Simulation summary

According to PET-OMat-S (machine-learned potential), Ba3Sn2Ge2 [Immm, #71] (remark: without LO-TO splitting) has a highest Γ-point phonon frequency of 167 cm-1.